* clean Ge(100)-p(2×2) with buckled dimers, surface Ge atom (bonded to 3 Ge, and to Si of the adsorbate; 0.3 Å below the adsorbate-free surface's top heavy atom; one of 3 alike) beside the adsorbed product of the step SiCl3* → SiCl2* + Cl* (earlier: Si2Cl6 dissociates at its bond to SiCl3; SiCl3 = trichlorosilyl), areal coverage of 0.78 per square nanometer: HSE06 ΔSCF on r2SCAN+rVV10 geometries (remark: its lab check passed, but had no case like this; a 3p hole stands in for the 3d one; the product may have lower forms) Ge 3d5/2 core-level binding energy (CLBE, from the surface's pre-adsorption vacuum level, aligned to one measured peak) 33.82 eV, Ge 3d5/2 binding energy shift relative to the substrate peak 0.00 eV